The (110) surface of In2V2O7 (C2/m) (5.1 Å film) was studied in DFT-HSE06, where its maximum local spin moment equals 0.308 μB.

Within optB86b-vdW, cubic MnCu<sub>3</sub>N (Pm-3m) is found to have a magnetic moment per atom of 0.79 μ_B/atom.

Aluminum incorporated on the tin sublattice (Al<sub>Sn</sub>) (site 2 of 3) in tetragonal Ir<sub>5</sub>Sn<sub>7</sub> (I4mm) (on 1 of 21 sublattice sites) was studied in DFT-PBEsol, where its substitution energy equals -0.42 eV.

Within DFT-r2SCAN, Sr5N2Se2 (C2/m) is found to have a m<sub>h</sub>* (harmonic average over directions) of 1.679 m_0.

orthorhombic ordered Ba<sub>2.5</sub>Sr<sub>0.5</sub>TaN<sub>3</sub> (Amm2) was studied in LAK, where its effective mass of electrons equals 0.51 m_0.

Tantalum incorporated on the magnesium sublattice (Ta<sub>Mg</sub>) in γ-dimagnesium silicate (on 1 of 8 sublattice sites) was studied in SCAN, where its cell spin magnetic moment equals 1 μB and its maximum local spin moment equals 0.676 μB.

A neutral iridium vacancy defect (v<sub>Ir</sub>) in tetragonal Ir<sub>2</sub>PdSi<sub>2</sub> (P4/mbm) (40 atoms per supercell) was studied in DFT-r2SCAN, where its mean radial displacement of the defect's first coordination shell (positive outward) equals -0.051 Å and its largest atomic shift in the host crystal equals 0.125 Å.

Nitrogen incorporated on the oxygen sublattice (N<sub>O</sub>) (1-fold site) in monoclinic AgCrO<sub>3</sub>F (C2/m) (with 16.7% nitrogen) was studied in r2SCAN+D3(BJ), where its cell spin magnetic moment equals 1 μB and its maximum local spin moment equals 0.357 μB.